Computed values

formula  symmetry  system  theory  La surface-atom displacement along the outward normal, referenced to the slab center [Å]
CrAlLa3S7(100) surface  P2_1  La termination above LaS2  r²SCAN  -0.43